Computed values

Compound	Symmetry	Case	Method	Remark	Interstitial Cu migration barrier along the lowest-energy path [eV]
lanthanum palladium oxide La₂Pd₂O₅	P4₂/m, tetragonal	ion: Cu, by: interstitial, directions: 1	r2SCAN (on a learned potential's structures, which DFT didn't relax again where its forces were small, with any size correction from that potential's own relaxations)	-	2.349
In₄Sb₂O₉	Pbam, orthorhombic	ion: Cu, by: interstitial, directions: 1	r2SCAN (on a learned potential's structures, which DFT didn't relax again where its forces were small, with any size correction from that potential's own relaxations)	-	0.57
cubic perovskite SrGeO₃	-	-	r2SCAN (on a learned potential's structures, which DFT didn't relax again where its forces were small, with any size correction from that potential's own relaxations)	-	0.995
barium strontium niobium nitride BaSrNb₄N₈	P3̄1m, trigonal	-	r2SCAN (on a learned potential's structures, which DFT didn't relax again where its forces were small, with any size correction from that potential's own relaxations)	-	0.78
Ba5Ta4O15	P-3m1	-	r2SCAN (on a learned potential's structures, which DFT didn't relax again where its forces were small, with any size correction from that potential's own relaxations)	-	1.721
In₂(CN₂)₃	R3̄c, rhombohedral	-	r2SCAN (on a learned potential's structures, which DFT didn't relax again where its forces were small, with any size correction from that potential's own relaxations)	-	1.213
Ga₂Si₂O₇	P2₁/c, monoclinic	-	r2SCAN (on a learned potential's structures, which DFT didn't relax again where its forces were small, with any size correction from that potential's own relaxations)	-	1.343
MnFeSiO4	Pnma	ion: Cu, by: interstitial, directions: 1	r2SCAN+U (on a learned potential's structures, which DFT didn't relax again where its forces were small, with any size correction from that potential's own relaxations)	-	1.148
GePN₃	P2₁, monoclinic	-	r2SCAN (on a learned potential's structures, which DFT didn't relax again where its forces were small, with any size correction from that potential's own relaxations)	-	0.396
cobalt titanium oxide CoTi₂O₅	Cmcm, orthorhombic	-	r2SCAN+U (on a learned potential's structures, which DFT didn't relax again where its forces were small, with any size correction from that potential's own relaxations)	-	1.046
breyite (CaSiO3)	P-1	-	r2SCAN (on a learned potential's structures, which DFT didn't relax again where its forces were small, with any size correction from that potential's own relaxations)	-	0.859
BaGeO₃	P2₁2₁2₁, orthorhombic	-	r2SCAN (on a learned potential's structures, which DFT didn't relax again where its forces were small, with any size correction from that potential's own relaxations)	-	0.401
calcium-ferrite-type CaGa₂O₄	-	-	r2SCAN (on a learned potential's structures, which DFT didn't relax again where its forces were small, with any size correction from that potential's own relaxations)	-	0.466
Ga4As2O9	Pbam	ion: Cu, by: interstitial, directions: 1	r2SCAN (on a learned potential's structures, which DFT didn't relax again where its forces were small, with any size correction from that potential's own relaxations)	-	1.34
Ca₂MnSi₂O₇	P4̄2₁m, tetragonal	ion: Cu, by: interstitial, directions: 1	r2SCAN (on a learned potential's structures, which DFT didn't relax again where its forces were small, with any size correction from that potential's own relaxations)	here with no correction for the supercell's size	0.873
brownmillerite Sr₂In₂O₅	Ima2, orthorhombic	-	r2SCAN (on a learned potential's structures, which DFT didn't relax again where its forces were small, with any size correction from that potential's own relaxations)	-	0.308